Computed values

When the lead hafnium ruthenium oxide Pb2HfRuO6 (Fm-3m) is calculated with SCAN (remark: doubtful: the run may have ended in a false, metastable or unconverged electronic or spin state), the mean atomic volume is 12.9 Å^3/atom.